a-InGaZnO4 obtained at a quenching rate of 3 K ps⁻¹, O atom (bonded to 1 In and 2 Ga; 2.91 Å from the defect) at interstitial H (charge -1; as a hydroxyl; nearest metals Ga at 2.3 Å, Ga at 2.5 Å, In at 2.7 Å, In at 2.9 Å and Ga at 2.9 Å) | DFT-r2SCAN (remark: not checked against measurements; a learned potential made the glass; it may ionize in a larger cell; metals trap two of the electrons, and in HSE06 such forms are almost never as stable as charge +1; includes a lasting rearrangement of the glass; without the cell's charged background, about 0.2 eV higher per unit of positive charge; with the core hole its sign may differ) | initial-state contribution to the O 1s binding energy shift from the average over O atoms in the defect-free film 0.57 eV | O 1s binding energy shift in the initial-state approximation, relative to the same atom without the defect -0.02 eV